formula; space group; system; functional; electron effective mass [m_e]
InGaScAlO6; R3, #146; +1% uniaxial strain along [0001], other dimensions held; DFT (PBEsol); 0.34